Calculated properties

With DFT-HSE06, we obtain for selenium replacing sulfur (Se_{S}) (next to 4 Cd) in tetragonal ZnCd₄S₄Te [I4̄m2] (substituted fraction x = 1/12) a theoretical widest gap near the Fermi level of 1.290 eV and a theoretical gap between filled and empty levels of 1.290 eV.